Relaxed structures from a DFT study of Cd on Al's site at the threading mixed (a+c) dislocation in AlN (P63mc)

They can include metastable forms and reference structures, such as a clean host or a free molecule. Learned potentials proposed many of the starting structures, and made any amorphous part.

The defect in the dipole's cell (Al335CdN336, charge +1), relaxed in r2SCAN:
672
Lattice="18.421 -18.8895 1.8583 18.7425 18.8895 -2.6399 0 0 9.9566" pbc="T T T"
N 21.317 8.978 -1.512
N 16.708 11.73 -1.471
N 22.89 11.656 -1.541
Al 27.499 7.257 -1.366
N 19.829 11.692 -1.425
N 15.294 14.485 -1.373
Al 25.935 9.868 -1.254
N 18.457 14.41 -1.256
N 21.546 14.374 -1.286
Al 13.5 9.929 -1.138
Al 26.095 4.598 -0.97
Al 15.116 7.194 -0.989
Al 24.442 7.216 -1.042
Al 22.874 9.875 -0.986
Al 24.454 12.528 -1.017
N 17.292 17.138 -0.984
N 20.375 17.092 -0.988
Al 18.265 7.207 -0.871
Al 21.374 7.2 -0.888
Al 16.657 9.908 -0.935
Al 19.787 9.89 -0.883
Al 15.14 12.635 -0.933
Al 16.843 4.509 -0.784
Al 23.055 4.52 -0.806
Al 18.297 12.591 -0.797
Al 21.4 12.568 -0.822
Al 31.576 0.991 -0.653
Al 34.529 0.965 -0.673
Al 27.917 2.013 -0.709
Al 19.97 4.514 -0.747
Al 18.691 1.815 -0.561
Al 21.78 1.816 -0.572
Al 24.862 1.852 -0.625
Al 16.945 15.317 -0.612
Al 20.057 15.278 -0.585
Al 29.578 -0.541 -0.479
N 31.996 4.795 -0.46
Al 23.592 -0.883 -0.349
Al 26.659 -0.809 -0.345
Al 18.892 18.002 -0.291
Al 33.431 3.739 -0.161
Al 25.461 -3.573 -0.079
Al 9.439 0.452 -0.072
N 30.394 -4.292 0.01
Al 6.546 0.777 0.05
Al 3.49 0.864 0.05
N 7.092 4.412 -0.017
Cd 30.656 3.17 0.074
Al 27.192 -6.258 0.209
Al 13.181 -3.678 0.233
Al 28.65 -3.485 0.153
N 8.837 7.095 0.31
Al 5.426 3.536 0.381
N 10.376 4.265 0.486
N 27.459 7.242 0.509
N 10.41 9.91 0.474
Al 30.36 -6.147 0.569
N 8.713 -4.659 0.63
Al 8.617 3.429 0.601
N 25.896 9.884 0.629
Al 11.768 -6.36 0.706
Al 7.194 6.203 0.702
N 11.969 7.109 0.664
N 7.169 -7.269 0.798
N 29.11 4.609 0.8
N 24.432 7.207 0.846
N 13.523 9.935 0.778
N 32.626 -1.624 0.895
N 26.08 4.552 0.904
N 15.132 7.184 0.924
N 22.853 9.886 0.906
N 24.405 12.563 0.869
Al 10.259 -9 0.987
Al 10.268 -3.865 0.994
N 13.685 4.405 0.973
Al 29.051 6.47 0.991
N 18.277 7.201 1.032
N 21.376 7.196 1.007
N 16.667 9.914 0.972
N 19.781 9.899 1.016
N 15.155 12.657 0.976
Al 32.217 -3.452 1.098
N 16.865 4.489 1.123
N 23.063 4.504 1.088
Al 10.364 6.117 1.05
Al 27.471 9.022 1.059
N 18.283 12.612 1.106
N 21.368 12.593 1.074
Al 8.741 -6.404 1.205
N 5.811 -4.573 1.164
N 34.511 1.009 1.231
N 27.944 1.915 1.171
N 19.988 4.501 1.153
Al 11.94 8.961 1.21
N 31.463 1.256 1.264
N 12.505 1.606 1.333
N 15.615 1.758 1.323
N 18.715 1.797 1.341
N 21.807 1.799 1.329
N 24.891 1.822 1.278
N 16.901 15.347 1.292
N 20.005 15.314 1.316
N 29.552 -0.59 1.392
Al 13.56 6.25 1.428
Al 25.998 6.346 1.368
Al 24.41 8.989 1.395
Al 13.521 11.767 1.374
N 7.786 -1.966 1.496
Al 12.167 3.433 1.548
Al 27.596 3.686 1.516
Al 15.079 9.011 1.47
Al 22.906 11.654 1.547
N 4.713 -1.837 1.598
N 11.319 -1.333 1.632
N 14.359 -0.997 1.638
N 17.449 -0.92 1.578
N 20.537 -0.91 1.552
N 23.617 -0.903 1.55
N 26.671 -0.85 1.552
Al 34.255 -0.825 1.587
Al 16.72 6.307 1.61
Al 22.936 6.306 1.576
Al 18.225 9.004 1.593
Al 21.334 8.987 1.57
Al 16.694 11.712 1.599
N 18.838 18.044 1.607
N 22.318 -14.39 1.699
N 19.207 -14.342 1.7
Al 7.374 -3.745 1.725
Al 15.329 3.577 1.728
Al 24.622 3.633 1.697
N 33.31 3.762 1.721
Al 19.846 6.307 1.654
Al 19.826 11.681 1.654
Al 15.264 14.435 1.69
N 16.175 -14.274 1.819
N 19.255 -3.615 1.763
N 22.356 -3.622 1.753
N 25.488 -3.601 1.83
Al 31.316 -0.604 1.805
N 9.412 0.483 1.791
Al 18.46 3.609 1.793
Al 21.559 3.608 1.782
Al 18.436 14.382 1.818
Al 21.533 14.354 1.797
Al 18.845 -17.988 1.923
N 20.927 -11.689 1.858
N 24.077 -11.74 1.929
N 17.831 -11.643 1.939
N 19.431 -8.992 1.947
N 22.55 -9.023 1.935
N 20.946 -6.319 1.881
N 24.071 -6.327 1.931
N 16.182 -3.632 1.865
N 6.553 0.817 1.939
N 3.505 0.893 1.948
Al 26.47 0.97 1.94
Al 29.553 1.271 1.929
N 17.85 -6.305 1.957
Al 4.381 -3.645 1.976
Al 14.133 0.832 2.016
Al 17.206 0.895 2.003
Al 20.292 0.903 1.997
Al 23.381 0.912 1.975
Al 33.067 1.96 2.002
N 16.347 -8.967 2.108
N 25.697 -9.033 2.067
N 27.221 -6.271 2.119
N 13.155 -3.755 2.1
N 28.668 -3.494 2.051
N 30.057 4.058 2.063
Al 17.273 17.105 2.09
Al 20.351 17.066 2.088
Al 20.729 -15.299 2.195
N 14.768 -11.572 2.185
N 14.783 -6.333 2.177
Al 19.026 -1.804 2.221
Al 22.108 -1.806 2.207
Al 25.193 -1.778 2.231
Al 28.275 -1.668 2.246
Al 11.173 0.521 2.178
Al 17.669 -15.262 2.257
Al 15.954 -1.823 2.287
Al 9.482 -1.486 2.333
Al 6.333 -1.018 2.274
Al 3.23 -0.927 2.324
N 5.442 3.571 2.288
Al 19.368 -12.582 2.425
Al 22.469 -12.62 2.415
N 13.268 -8.955 2.434
Al 20.822 -4.511 2.388
Al 23.94 -4.507 2.422
Al 12.902 -1.965 2.395
Al 20.982 -9.905 2.503
Al 19.409 -7.2 2.52
Al 22.509 -7.217 2.501
N 30.409 -6.145 2.491
Al 17.748 -4.504 2.455
N 8.628 3.433 2.49
Al 31.793 4.653 2.525
Al 16.307 -12.529 2.581
Al 17.899 -9.876 2.595
Al 24.105 -9.936 2.559
Al 25.649 -7.206 2.617
N 11.713 -6.333 2.585
Al 27.115 -4.433 2.581
Al 8.187 1.591 2.648
Al 5.105 1.741 2.648
Al 2.024 1.798 2.642
N 7.221 6.223 2.611
N 11.713 -11.571 2.652
Al 16.35 -7.194 2.682
Al 14.723 -4.544 2.651
Al 27.247 -9.955 2.761
N 10.14 -3.655 2.766
Al 14.846 -9.834 2.851
N 10.202 -8.982 2.866
Al 28.801 -7.133 2.883
N 28.929 6.467 2.853
N 27.408 9.015 2.943
Al 13.297 -12.448 2.972
Al 13.299 -7.191 3.002
N 32.165 -3.449 2.98
Al 7.094 4.372 3.045
N 10.419 6.12 2.973
N 8.683 -6.354 3.084
Al 11.702 -4.543 3.1
Al 30.431 -4.32 3.096
N 11.974 8.953 3.126
Al 11.793 -9.826 3.258
N 13.587 6.236 3.339
N 25.933 6.318 3.257
N 24.369 8.972 3.284
N 13.545 11.779 3.291
N 12.147 3.445 3.44
N 27.494 3.671 3.358
Al 8.806 7.081 3.37
N 15.097 9.01 3.381
N 22.888 11.658 3.437
Al 10.26 -7.231 3.454
N 34.204 -0.782 3.482
Al 28.987 4.731 3.495
N 16.716 6.294 3.516
N 22.894 6.28 3.472
N 18.223 9.004 3.496
N 21.314 8.979 3.466
Al 10.381 9.901 3.536
N 16.708 11.73 3.506
N 7.273 -3.661 3.591
N 15.308 3.557 3.635
N 24.555 3.594 3.591
Al 10.424 4.292 3.572
N 19.822 6.289 3.554
Al 27.456 7.298 3.632
N 19.827 11.693 3.554
N 15.295 14.485 3.604
Al 8.83 -4.615 3.748
N 31.271 -0.571 3.669
N 18.427 3.584 3.697
N 21.512 3.576 3.682
Al 11.95 7.117 3.725
Al 25.924 9.882 3.728
N 18.456 14.412 3.723
N 21.545 14.375 3.693
N 18.85 -17.955 3.825
N 26.459 0.952 3.844
N 29.581 1.393 3.821
Al 13.5 9.928 3.84
Al 7.215 -7.249 3.894
N 4.312 -3.6 3.867
N 14.107 0.798 3.911
N 17.173 0.862 3.902
N 20.254 0.87 3.898
N 23.345 0.876 3.876
N 33.02 2.011 3.876
Al 24.427 7.219 3.935
Al 32.632 -1.692 3.989
Al 13.661 4.447 4.034
Al 26.047 4.592 4.022
Al 15.115 7.194 3.989
Al 16.656 9.908 4.043
Al 22.869 9.877 3.992
Al 24.45 12.533 3.962
Al 15.14 12.635 4.043
N 17.288 17.144 3.995
N 20.374 17.093 3.99
N 20.73 -15.272 4.098
N 18.987 -1.837 4.12
N 22.076 -1.837 4.108
N 25.17 -1.807 4.133
N 28.255 -1.684 4.135
N 11.154 0.552 4.053
Al 18.263 7.207 4.107
Al 21.367 7.201 4.09
Al 19.785 9.891 4.095
N 17.632 -15.232 4.156
N 15.914 -1.862 4.184
N 9.425 -1.383 4.236
N 6.274 -0.964 4.177
N 3.172 -0.881 4.224
Al 16.841 4.509 4.194
Al 19.962 4.515 4.231
Al 23.032 4.522 4.177
Al 18.296 12.592 4.181
Al 21.398 12.57 4.156
N 19.358 -12.565 4.322
N 22.478 -12.597 4.318
Al 5.824 -4.594 4.261
N 17.706 -4.533 4.349
N 20.795 -4.532 4.288
N 23.93 -4.524 4.329
N 12.883 -2.02 4.274
Al 34.495 0.963 4.318
Al 31.437 1.193 4.334
Al 27.905 2.053 4.281
N 20.975 -9.898 4.403
N 19.384 -7.21 4.417
N 22.503 -7.222 4.405
Al 12.505 1.672 4.404
Al 15.597 1.789 4.398
Al 18.689 1.815 4.417
Al 21.778 1.816 4.406
Al 24.856 1.85 4.353
Al 16.943 15.32 4.364
Al 20.057 15.279 4.393
Al 17.374 -17.047 4.547
N 16.275 -12.517 4.472
N 17.874 -9.874 4.488
N 24.116 -9.928 4.467
N 25.662 -7.212 4.53
N 14.662 -4.58 4.535
N 27.124 -4.452 4.497
Al 29.562 -0.485 4.498
N 8.136 1.653 4.539
N 1.973 1.84 4.541
N 5.061 1.788 4.547
N 31.728 4.6 4.459
N 16.305 -7.21 4.571
Al 7.733 -2.04 4.595
Al 20.512 -0.894 4.629
Al 23.591 -0.885 4.629
Al 26.656 -0.813 4.635
N 27.275 -9.961 4.678
N 14.798 -9.848 4.739
Al 4.684 -1.868 4.675
Al 11.29 -1.212 4.727
Al 14.344 -0.953 4.714
Al 17.43 -0.897 4.656
Al 33.342 3.708 4.738
Al 18.892 18.002 4.686
Al 19.223 -14.375 4.783
Al 22.334 -14.419 4.773
N 28.835 -7.144 4.801
Al 19.239 -3.599 4.842
Al 22.332 -3.606 4.827
Al 16.164 -14.312 4.925
N 13.22 -12.444 4.853
Al 20.938 -11.703 4.936
N 13.24 -7.218 4.886
Al 25.46 -3.575 4.901
Al 9.438 0.452 4.906
Al 24.071 -11.753 4.998
Al 17.854 -11.665 5.022
Al 19.439 -8.994 5.028
Al 22.543 -9.022 5.01
Al 17.853 -6.295 5.041
Al 20.936 -6.309 4.958
Al 24.052 -6.314 5.004
N 11.617 -4.622 4.969
N 30.396 -4.295 4.99
Al 16.18 -3.606 4.951
Al 6.544 0.777 5.028
Al 3.486 0.865 5.028
N 7.089 4.412 4.961
N 11.735 -9.84 5.139
Al 25.676 -9.034 5.135
Al 28.654 -3.479 5.13
Al 16.371 -8.973 5.2
Al 27.193 -6.257 5.188
Al 13.181 -3.677 5.211
Al 14.812 -11.62 5.289
N 10.2 -7.26 5.332
Al 14.805 -6.311 5.272
N 8.836 7.095 5.288
Al 5.422 3.536 5.358
N 28.965 4.679 5.352
Al 13.316 -8.961 5.527
Al 30.36 -6.148 5.548
N 10.374 4.265 5.463
N 27.436 7.272 5.508
N 10.409 9.911 5.453
N 8.712 -4.654 5.609
Al 8.615 3.429 5.579
N 11.968 7.108 5.643
N 25.893 9.892 5.612
Al 11.766 -6.357 5.685
Al 30.521 3.858 5.676
Al 7.192 6.203 5.68
Al 11.785 -11.563 5.779
N 7.163 -7.26 5.776
N 24.419 7.213 5.822
N 13.523 9.933 5.757
N 24.404 12.566 5.849
N 32.629 -1.624 5.89
N 26.075 4.563 5.908
Al 29.024 6.44 5.892
N 15.131 7.183 5.902
N 16.667 9.91 5.95
N 22.849 9.889 5.884
Al 10.248 -8.993 5.962
Al 10.268 -3.86 5.974
N 13.685 4.404 5.951
Al 10.363 6.116 6.029
N 18.276 7.2 6.011
N 21.372 7.197 5.986
Al 27.47 9.037 6.049
N 19.78 9.898 5.994
N 15.159 12.646 5.952
N 5.81 -4.569 6.142
Al 32.217 -3.455 6.071
N 16.864 4.488 6.102
N 19.986 4.5 6.132
N 23.058 4.507 6.07
N 18.283 12.611 6.084
N 21.367 12.594 6.052
Al 8.737 -6.398 6.183
N 34.495 1.019 6.222
N 31.44 1.34 6.224
N 27.967 1.988 6.182
Al 11.939 8.961 6.188
N 12.506 1.606 6.311
N 15.615 1.758 6.302
N 18.715 1.796 6.32
N 21.807 1.799 6.307
N 24.889 1.826 6.251
Al 25.983 6.364 6.346
N 16.902 15.343 6.27
N 20.006 15.314 6.294
N 17.316 -17.006 6.443
N 29.537 -0.516 6.368
Al 13.56 6.249 6.407
Al 15.079 9.01 6.449
Al 24.406 8.993 6.373
Al 13.521 11.764 6.352
N 7.785 -1.964 6.474
N 20.536 -0.911 6.53
N 23.617 -0.901 6.528
N 26.672 -0.835 6.526
Al 12.167 3.433 6.527
Al 27.655 3.782 6.473
Al 21.332 8.988 6.549
Al 22.905 11.655 6.526
N 4.713 -1.836 6.576
N 11.318 -1.335 6.61
N 14.358 -0.997 6.616
N 17.449 -0.921 6.557
Al 34.255 -0.816 6.573
N 33.355 3.8 6.63
Al 16.72 6.307 6.589
Al 19.844 6.306 6.633
Al 22.931 6.308 6.558
Al 18.225 9.003 6.572
Al 16.697 11.707 6.577
Al 19.826 11.681 6.633
N 18.841 18.043 6.585
N 22.311 -14.391 6.677
N 19.185 -14.344 6.678
Al 7.372 -3.743 6.704
N 19.254 -3.617 6.741
N 22.356 -3.621 6.732
Al 31.311 -0.564 6.723
Al 15.329 3.577 6.707
Al 24.621 3.634 6.672
Al 15.273 14.416 6.667
N 16.117 -14.277 6.804
N 20.923 -11.69 6.836
N 16.182 -3.634 6.844
N 25.489 -3.594 6.809
N 9.412 0.483 6.769
Al 18.459 3.609 6.772
Al 21.557 3.608 6.762
Al 18.438 14.38 6.796
Al 21.533 14.354 6.776
Al 18.833 -17.986 6.903
N 24.075 -11.74 6.907
N 17.82 -11.65 6.915
N 19.427 -8.995 6.925
N 22.549 -9.023 6.914
N 17.847 -6.31 6.936
N 20.944 -6.32 6.859
N 24.072 -6.325 6.909
N 6.553 0.817 6.917
N 3.504 0.893 6.926
Al 26.485 0.993 6.895
Al 29.615 1.373 6.936
N 25.697 -9.031 7.046
Al 4.38 -3.643 6.954
N 28.674 -3.475 7.024
Al 14.133 0.831 6.994
Al 17.206 0.895 6.981
Al 20.293 0.902 6.975
Al 23.385 0.914 6.952
Al 33.047 2.011 6.964
N 16.338 -8.982 7.089
N 27.223 -6.265 7.098
N 13.155 -3.757 7.078
Al 17.279 17.1 7.069
Al 20.353 17.065 7.066
Al 17.636 -15.261 7.231
Al 20.717 -15.298 7.171
N 14.747 -11.621 7.172
N 14.782 -6.337 7.156
Al 19.026 -1.805 7.199
Al 22.109 -1.805 7.185
Al 25.197 -1.769 7.208
Al 28.284 -1.639 7.21
Al 11.173 0.521 7.156
Al 15.954 -1.824 7.266
Al 9.481 -1.482 7.311
Al 6.332 -1.017 7.253
Al 3.23 -0.927 7.302
N 5.444 3.571 7.265
Al 19.362 -12.584 7.402
Al 22.466 -12.62 7.393
N 13.267 -8.962 7.409
Al 17.747 -4.507 7.433
Al 20.822 -4.511 7.366
Al 23.942 -4.504 7.4
Al 12.902 -1.967 7.373
Al 20.98 -9.906 7.481
Al 24.104 -9.935 7.537
Al 19.408 -7.202 7.499
Al 22.51 -7.217 7.479
N 30.409 -6.147 7.47
N 8.628 3.433 7.468
N 30.449 3.729 7.463
Al 16.304 -12.54 7.569
N 11.721 -11.573 7.643
Al 17.896 -9.882 7.574
Al 25.651 -7.203 7.595
N 11.716 -6.336 7.563
Al 14.723 -4.547 7.629
Al 27.121 -4.422 7.556
Al 8.187 1.591 7.626
Al 5.105 1.742 7.626
Al 2.024 1.799 7.619
N 7.221 6.223 7.589
Al 27.247 -9.954 7.74
Al 16.346 -7.202 7.66
N 10.142 -3.657 7.747
Al 32.016 4.67 7.686
Al 14.834 -9.857 7.826
N 10.203 -8.984 7.843
N 28.98 6.378 7.791
Al 13.27 -12.509 7.914
Al 28.801 -7.132 7.861
N 27.429 8.992 7.93
Al 13.3 -7.197 7.98
N 32.179 -3.48 7.952
Al 7.095 4.372 8.023
N 10.42 6.12 7.951
N 8.684 -6.355 8.062
Al 11.703 -4.546 8.078
Al 30.435 -4.322 8.073
N 11.974 8.953 8.105
Al 11.795 -9.83 8.241
N 25.949 6.32 8.229
N 13.588 6.236 8.317
Al 8.807 7.081 8.349
N 24.375 8.968 8.261
N 13.545 11.779 8.269
Al 10.262 -7.232 8.43
N 12.148 3.445 8.419
N 27.65 3.743 8.405
N 15.097 9.01 8.359
N 34.208 -0.787 8.466
Al 29.211 4.687 8.469
N 16.718 6.294 8.494
N 19.827 6.289 8.533
N 22.905 6.28 8.452
N 18.224 9.003 8.475
Al 10.382 9.901 8.515
N 7.274 -3.661 8.57
N 31.275 -0.665 8.592
N 15.31 3.557 8.613
N 24.596 3.596 8.563
Al 10.425 4.293 8.551
Al 8.83 -4.616 8.726
N 18.432 3.585 8.676
N 21.526 3.578 8.661
Al 11.95 7.117 8.703
N 18.848 -17.957 8.803
N 4.312 -3.599 8.846
N 26.459 0.963 8.798
Al 7.214 -7.243 8.875
Al 32.65 -1.756 8.933
N 14.107 0.798 8.889
N 17.174 0.863 8.881
N 20.256 0.872 8.876
N 23.35 0.882 8.855
N 29.614 1.316 8.852
N 33.043 2.021 8.858
N 11.154 0.552 9.031
Al 13.662 4.447 9.013
N 20.736 -15.272 9.074
N 17.653 -15.232 9.126
N 18.988 -1.836 9.098
N 22.077 -1.835 9.086
N 25.172 -1.801 9.11
N 28.244 -1.693 9.104
Al 5.824 -4.592 9.24
N 15.914 -1.862 9.162
N 9.425 -1.382 9.214
N 6.274 -0.964 9.155
N 3.173 -0.881 9.203
N 19.364 -12.563 9.299
N 22.48 -12.596 9.296
N 17.707 -4.532 9.327
N 20.796 -4.53 9.266
N 23.931 -4.522 9.307
N 12.883 -2.02 9.252
N 20.977 -9.896 9.381
N 24.116 -9.928 9.445
N 19.385 -7.208 9.395
N 22.504 -7.221 9.383
Al 12.506 1.672 9.382
Al 15.597 1.789 9.376
Al 17.373 -17.044 9.518
N 16.294 -12.509 9.455
N 17.878 -9.871 9.466
N 16.306 -7.208 9.548
N 25.662 -7.213 9.508
N 14.662 -4.58 9.513
N 27.123 -4.453 9.473
N 8.137 1.653 9.517
N 1.98 1.841 9.518
N 5.063 1.788 9.525
Al 7.734 -2.039 9.573
Al 17.431 -0.896 9.634
Al 20.512 -0.893 9.607
N 27.276 -9.961 9.656
N 14.802 -9.843 9.709
Al 4.684 -1.868 9.653
Al 11.291 -1.212 9.705
Al 14.344 -0.953 9.692
Al 19.236 -14.374 9.759
Al 22.338 -14.419 9.751
N 13.247 -12.466 9.784
N 28.835 -7.143 9.78
Al 19.239 -3.598 9.82
Al 22.333 -3.605 9.805
Al 16.202 -14.31 9.884
Al 20.942 -11.702 9.914
N 13.241 -7.222 9.864
Al 20.937 -6.308 9.937
N 11.619 -4.625 9.947
Al 16.18 -3.606 9.929
Al 24.072 -11.752 9.976
Al 17.866 -11.658 10.005
Al 19.442 -8.991 10.007
Al 22.544 -9.021 9.988
Al 17.855 -6.293 10.019
Al 24.052 -6.313 9.982
N 11.744 -9.855 10.12
Al 25.676 -9.034 10.113
Al 16.374 -8.97 10.175
Al 14.806 -6.312 10.25
Al 14.822 -11.612 10.255
N 10.203 -7.268 10.309
Al 13.32 -8.965 10.507
Al 11.816 -11.59 10.73
N 17.337 -17.001 11.415
